Computed values

At the B3LYP-D4/C-PCM with 12 explicit outer waters level, Cd(C2O4)2(H2O)2²⁻ (aq) (octahedral, singlet, ligand bound by 4 carboxyl O; ligand, in any protonation state: oxalate) shows an average distance from cadmium to the coordinated carboxyl oxygen of 2.321 Å, an average Cd–O distance to the coordinated water molecules of 2.336 Å, a number of H-bonds donated to outer-shell waters of 4 and a number of hydrogen bonds accepted from outer-sphere water molecules of 9.